{"formula": "ordered Hf0.5Zr0.5SSe", "sg": "No. 164", "case": "neutral sulfur-on-selenium antisite defect, 24-atom cell, from the pure elements", "xc": "PBE+D3(BJ)", "energy of formation [eV]": -0.5}
{"formula": "zinc-blende Si0.5Ge0.5", "xc": "DFT (LDA)", "speed of sound (longitudinal, polycrystalline) [km s⁻¹]": 6.368, "polycrystalline shear wave velocity [km s⁻¹]": 3.801, "θD from elastic constants [K]": 453.2}
{"formula": "RuRhAl2", "sg": "No. 123", "xc": "DFT (LDA)", "remark": "doubtful: it includes the strain energy of another functional's geometry", "alloy formation enthalpy from the Pm-3m parent compounds RhAl and RuAl [meV per atom]": -41.84}
{"formula": "GaAl2NAs2", "sg": "No. 44", "case": "(100)-oriented surface, 3.8 Å film", "xc": "DFT-PBE", "IP [eV]": 5.6}
{"formula": "BaMg2Pb2", "sg": "No. 129", "case": "(100)-oriented surface, 4.9 Å film", "xc": "DFT-PBE", "remark": "doubtful: it includes the strain energy of another functional's geometry", "specific surface energy [J/m^2]": 0.5}
{"formula": "ordered Mg0.75Zn0.25O", "sg": "No. 215", "xc": "PET-MAD-S 1.6 (machine-learned potential)", "maximum zone-centre vibrational frequency of the computational cell [cm^-1]": 552.7, "alloy formation enthalpy from the F-43m parent compounds ZnO and MgO [meV per atom]": -5.560}
{"formula": "ordered Sb2S1.5Se1.5", "sg": "No. 26", "case": "two-dimensional crystal, 1 layer", "xc": "PBE+D3(BJ)", "remark": "doubtful", "electron affinity (EA) [eV]": 4.3}
{"formula": "ordered Ge0.25Si0.75", "sg": "No. 38", "case": "aluminum substitutional on germanium, under +0.75% of biaxial strain in the (11-20) plane, 1 in 8", "xc": "PET-OMAD-S (machine-learned potential)", "substitutional energy [eV]": 0.7}